DFT results

At the PBEsol on HSE06 geometries level, an Al dopant on a Hf site paired with a Ti dopant on a Hf site in baddeleyite-type hafnium dioxide (charge 0, spin 1/2, about C1 symmetry, nucleus: Ti with 7 O at 1.89 to 2.31 Å, part of the defect, 2.24 Å from the atom with the most spin) (remark: a lower, rearranged state exists) shows a site spin magnetisation (Voronoi-cell integration) of -0.022 electrons.

At the r2SCAN on HSE06 geometries level, the Si self-interstitial in 4H-carborundum (4H polytype, charge +1, spin 1/2, about C1 symmetry, nucleus: Si with 4 C at 1.87 to 1.89 Å, 2.93 Å from the atom with the most spin) (remark: this charge is never the stable one; probably depends on the cell's size; sensitive to the k-mesh) shows a site spin magnetisation (Voronoi-cell integration) of 0.027 electrons.